Task: estimate the GGA-PBEsol result for Ag5Al2 (I4/mmm).
Answer: lowest optical phonon at the zone centre (negative if imaginary) 64.16 cm⁻¹